{"compound": "GdCrC2", "space_group": "Amm2", "method": "r²SCAN", "maximum atomic magnetic moment μ_max [μ_B]": 6.96, "magnetization [T]": 0.00, "Fermi-level spin polarization magnitude [%]": 0.0, "energy gain of the FM state over the most stable alternative spin configuration [meV per magnetic atom]": -69}
{"compound": "monoclinic Cu1 La2 O6 Tc1", "space_group": "P2_1/c, no. 14", "method": "r2SCAN+rVV10", "maximum atomic magnetic moment μ_max [μ_B]": 1.57, "magnetization [T]": 0.00, "energy gain of the FM state over the most stable alternative spin configuration [meV per magnetic atom]": -120.6}
{"compound": "hexagonal Al1 Ni1 U1", "space_group": "P-62m, no. 189", "method": "r²SCAN", "maximum atomic magnetic moment μ_max [μ_B]": 1.95, "magnetization [T]": 0.00, "Fermi-level spin polarization magnitude [%]": 0.0, "energy gain of the FM state over the most stable alternative spin configuration [meV per magnetic atom]": -9}
{"compound": "tetragonal F4 Mn1 Zn1", "space_group": "I4_1md, no. 109", "method": "r²SCAN", "maximum atomic magnetic moment μ_max [μ_B]": 4.20, "magnetization [T]": 0.00, "energy gain of the FM state over the most stable alternative spin configuration [meV per magnetic atom]": -15.9}
{"compound": "cubic Al1 Ba2 O6 U1", "space_group": "Fm-3m, no. 225", "method": "HSE", "maximum atomic magnetic moment μ_max [μ_B]": 0.87, "magnetization [T]": 0.00, "energy gain of the FM state over the most stable alternative spin configuration [meV per magnetic atom]": 0.0}
{"compound": "tetragonal Bi2 Eu4 O1", "space_group": "I4/mmm, no. 139", "method": "r2SCAN+rVV10", "remark": "the magnetic order is undecided", "maximum atomic magnetic moment μ_max [μ_B]": 6.82, "magnetization [T]": 1.61, "Fermi-level spin polarization magnitude [%]": 100, "energy gain of the FM state over the most stable alternative spin configuration [meV per magnetic atom]": 3}
{"compound": "tetragonal Cu2 Sc1 Zr1", "space_group": "P4/mmm, no. 123", "method": "r²SCAN", "maximum atomic magnetic moment μ_max [μ_B]": 0.39, "magnetization [T]": 0.00, "Fermi-level spin polarization magnitude [%]": 0.0, "energy gain of the FM state over the most stable alternative spin configuration [meV per magnetic atom]": -7}
{"compound": "Rh5B2", "space_group": "C2/m", "method": "r²SCAN", "maximum atomic magnetic moment μ_max [μ_B]": 0.20, "magnetization [T]": 0.13, "Fermi-level spin polarization magnitude [%]": 4, "energy gain of the FM state over the most stable alternative spin configuration [meV per magnetic atom]": 0.0}